Calculated properties

compound  case  functional  ionization potential (IP) [eV]  lab value
rock-salt potassium iodide (001)  slab thickness = 14.0 Å  DFT (PBEsol)  5.74  KI (Fm-3m): ionisation energy 7.19 eV (photoelectric threshold)